Ba₄PBiO (space group I4mm) / AK13 / calculated maximum gap around the Fermi energy: 1.836 eV / calculated energy gap between occupied and unoccupied states: 1.836 eV
BaRhPt₂Ga₄ (space group R-3m), neutral Pt vacancy (VPt), 32-atom cell / PBEsol / average DOS within approximately ±0.4 eV of the Fermi level: 0.413 states/eV per atom
Ba₂ScIrO₆ (space group Fm-3m), neutral Sc self-interstitial (Scᵢ), 30-atom cell / r2SCAN / average DOS within approximately ±0.4 eV of the Fermi level: 0.181 states/eV per atom / spin polarization P close to the Fermi level: -68.82 % / cell spin magnetic moment: 3 μ_B / maximum local spin moment: 0.834 μ_B
CaCuO₂ (space group Cmmm) / GAM / average DOS within approximately ±0.4 eV of the Fermi level: 0.240 states/eV per atom
MgCoO₃ (space group R-3) / SCAN+rVV10 / magnetic moment per atom: 0.20 μB per atom
ScGa3Al2N6 (space group R3) / HSE06 / calculated maximum gap around the Fermi energy: 3.971 eV / calculated energy gap between occupied and unoccupied states: 3.971 eV
BaAu3Ga2 (space group P6/mmm), neutral Ga vacancy, 36-atom cell, from the pure elements / r2SCAN / E_form: 0.79 eV
Y3Rh2PdIn3 (space group P-62m) / PET-MAD-S 1.6 (machine-learned potential) / cell volume per atom: 21.2 Å^3/atom
NaInSi₂O₆ pyroxene (001), 5.1 Å film / HSE06 / calculated direct gap E_g,dir: 2.887 eV
YCuO₃ (space group Pnma), Hf-on-Y substitution (HfY), 1 in 8 / PBEsol / energy of substitution: -1.03 eV
Fr3TeSe (space group P3), neutral Se-on-Te antisite (site 1 of 2), 30-atom cell, from the pure elements / HSE06 (remark: doubtful: it includes the strain energy of another functional's geometry) / E_form: 0.07 eV
LaRhIn (space group P-62m), (10-10) surface, 19.6 Å film / PBEsol / average DOS within approximately ±0.2 eV of the Fermi level: 0.726 states/eV per atom